Formula, Symmetry, Functional, Remark, Calculated bandgap [eV]
CeLi2Cl6, "P-31c, no. 163", DFT-HSE06, -, 3.22
PaAcCa2Sb4, "P2/m, no. 10", DFT-HSE06, -, 0.46
YLiBr4, "P2/m, no. 10", DFT-HSE06, -, 4.11
AlGaCdS4, "I-4, no. 82", DFT-HSE06, -, 3.57
CrAg6F12, "R-3, no. 148", DFT-r2SCAN, -, 0.00
Nb2AgPS10, "C2/c, no. 15", DFT-HSE06, -, 2.24
Ag6SrGe2, "P4/mmm, no. 123", DFT-r2SCAN, -, 0.00
TmDy2Rb3S6, "C2/m, no. 12", DFT-HSE06, 4f levels left out, 3.21